Computed values

compound	space group	system	theory	surface formation energy [J/m²]
rhombohedral Mo2Ru2Ti3	R-3m, no. 166	(11-23) slab	r2SCAN meta-GGA	3.01